Relaxed structures from a DFT study of these cases:
- cleavage on the (0001) plane of MoC (P-6m2); WC-type structure
- the (0001) surface of MoC (P-6m2); WC-type structure

They can include metastable forms, forms that only their symmetry keeps from distorting, and reference structures, such as a clean host or a free molecule. Many lattices were held, and may come from another functional. Learned potentials proposed many of the starting structures, and made any amorphous part.

A slab (6 C and 6 Mo atoms), relaxed in r2SCAN with the first 4 atoms held:
12
Lattice="2.9116 0 0 1.4558 2.5215 0 0 0 28" pbc="T T F"
C 2.912 1.681 11.886
Mo 0 0 13.294
C 2.912 1.681 14.703
Mo 0 0 16.112
C 2.912 1.681 6.52
Mo 0 0 7.595
C 2.912 1.681 9.103
Mo 0 0 10.461
C 2.912 1.681 17.544
Mo 0 0 18.937
C 2.912 1.681 20.387
Mo 0 0 21.715

A slab (24 C and 24 Mo atoms), relaxed in r2SCAN with the first 16 atoms held:
48
Lattice="5.8232 0 0 2.9116 5.043 0 0 0 28" pbc="T T F"
C 2.912 1.681 11.886
C 5.823 1.681 11.886
C 4.367 4.203 11.886
C 7.279 4.203 11.886
Mo 0 0 13.294
Mo 2.912 0 13.294
Mo 1.456 2.522 13.294
Mo 4.367 2.522 13.294
C 2.912 1.681 14.703
C 5.823 1.681 14.703
C 4.367 4.203 14.703
C 7.279 4.203 14.703
Mo 0 0 16.112
Mo 2.912 0 16.112
Mo 1.456 2.522 16.112
Mo 4.367 2.522 16.112
C 2.912 1.681 6.519
C 5.823 1.681 6.519
C 4.367 4.203 6.519
C 7.279 4.203 6.519
Mo 0 0 7.594
Mo 2.912 0 7.594
Mo 1.456 2.522 7.594
Mo 4.367 2.522 7.594
C 2.912 1.681 9.102
C 5.823 1.681 9.102
C 4.367 4.203 9.102
C 7.279 4.203 9.102
Mo 0 0 10.461
Mo 2.912 0 10.461
Mo 1.456 2.522 10.461
Mo 4.367 2.522 10.461
C 2.912 1.681 17.544
C 5.823 1.681 17.544
C 4.367 4.203 17.544
C 7.279 4.203 17.544
Mo 0 0 18.938
Mo 2.912 0 18.938
Mo 1.456 2.522 18.938
Mo 4.367 2.522 18.938
C 2.912 1.681 20.387
C 5.823 1.681 20.387
C 4.367 4.203 20.387
C 7.279 4.203 20.387
Mo 0 0 21.717
Mo 2.912 0 21.717
Mo 1.456 2.522 21.717
Mo 4.367 2.522 21.717

A slab (24 C and 24 Mo atoms), relaxed in r2SCAN with the first 12 atoms held:
48
Lattice="5.8232 0 0 2.9116 5.043 0 0 0 29.4" pbc="T T F"
Mo 0 0 13.294
Mo 2.912 0 13.294
Mo 1.456 2.522 13.294
Mo 4.367 2.522 13.294
C 2.912 1.681 14.703
C 5.823 1.681 14.703
C 4.367 4.203 14.703
C 7.279 4.203 14.703
Mo 0 0 16.112
Mo 2.912 0 16.112
Mo 1.456 2.522 16.112
Mo 4.367 2.522 16.112
C 4.368 0.683 6.32
C 7.279 4.359 6.339
Mo 4.368 2.373 7.589
Mo 7.279 2.653 7.647
Mo 0.075 0.014 7.732
Mo 2.838 0.014 7.732
C 2.911 1.699 9.018
C 5.825 1.699 9.018
C 4.368 4.167 9.1
C 7.28 4.197 9.074
Mo 0.01 0.004 10.486
Mo 2.902 0.004 10.486
Mo 4.368 2.515 10.463
Mo 7.279 2.528 10.467
C 2.91 1.688 11.877
C 5.826 1.688 11.877
C 4.368 4.197 11.879
C 7.279 4.202 11.875
C 2.912 1.681 17.531
C 5.816 1.679 17.529
C 4.362 4.197 17.53
C 7.284 4.205 17.528
Mo 0.006 0.003 18.944
Mo 4.362 2.518 18.94
Mo 7.271 2.528 18.921
Mo 5.825 5.033 18.921
C 2.917 1.683 20.332
C 7.31 4.22 20.306
C 5.807 1.672 20.389
C 4.352 4.191 20.389
Mo 7.23 2.579 21.675
Mo 5.849 4.971 21.675
Mo 0.129 0.073 21.818
Mo 4.253 2.455 21.759
C 1.593 0.919 23.086
C 2.777 1.603 23.067

A slab (24 C and 24 Mo atoms), relaxed in r2SCAN with the first 12 atoms held:
48
Lattice="5.8232 0 0 2.9116 5.043 0 0 0 29.4" pbc="T T F"
Mo 0 0 13.294
Mo 2.911 0 13.294
Mo 1.456 2.522 13.294
Mo 4.367 2.522 13.294
C 2.911 1.681 14.703
C 5.823 1.681 14.703
C 4.367 4.203 14.703
C 7.279 4.203 14.703
Mo 0 0 16.112
Mo 2.911 0 16.112
Mo 1.456 2.522 16.112
Mo 4.367 2.522 16.112
C 1.07 0.618 6.086
C 5.924 1.56 6.335
C 4.313 4.351 6.335
Mo 4.431 2.558 7.54
Mo 2.921 0.038 7.69
Mo 1.493 2.511 7.69
Mo 8.653 4.996 7.76
C 2.933 1.693 9.018
C 5.839 1.691 9.062
C 4.384 4.211 9.062
C 7.235 4.177 9.109
Mo 2.912 0.007 10.473
Mo 1.462 2.519 10.473
Mo 4.376 2.527 10.456
Mo 8.726 5.038 10.492
C 2.918 1.685 11.881
C 5.82 1.687 11.878
C 4.37 4.197 11.878
C 7.275 4.201 11.892
C 2.911 1.681 17.533
C 5.823 1.685 17.529
C 4.371 4.201 17.529
C 7.275 4.201 17.528
Mo 0 0 18.926
Mo 4.369 2.523 18.937
Mo 7.277 2.523 18.938
Mo 5.823 5.041 18.938
C 2.911 1.681 20.34
C 5.823 1.66 20.364
C 4.348 4.213 20.364
C 7.296 4.213 20.365
Mo 0 0 21.672
Mo 2.911 0.013 21.752
Mo 1.467 2.515 21.752
Mo 4.356 2.515 21.751
C 2.913 1.682 22.871
